At the r2SCAN meta-GGA level, interstitially segregated O at the Σ3 (111)[1-10] STGB in bcc Mo (one O atom per 0.17 nm² of boundary, pulled along its normal at 0 K with the lateral lattice held, 30-site bicrystal 4.5 Å across at its narrowest with boundaries 14 Å apart, strain counted from the clean bicrystal's length) shows a distance between the Mo-O neighbours that the load stretches most (at 0% strain) of 2.20 Å, a radius of the largest cavity at a strain of 0%, from its centre to the nearest nucleus of 1.9 Å, a radius of the largest cavity at a strain of 12%, from its centre to the nearest nucleus of 2.4 Å and a largest lateral slip between neighbouring atoms (at 12% strain) of 1.9 Å.